Calculated properties

[vdW-DF-C09] RuCu3 (P-6m2): enthalpy of formation = 0.2 eV/atom
[PET-MAD-S 1.6+D3(BJ) (machine-learned potential)] Ba₂AgSb (Fm3̄m): enthalpy of formation = -0.9 eV/atom